Calculated properties

Crystal & Space group & Case & Theory & Density of states within about 0.4 eV of the Fermi level [states/eV per atom] \\
\hline
Y2CoZn & Fm-3m & Ni substituting for Co, 1 in 8 & hybrid DFT (HSE06) & 0.537 \\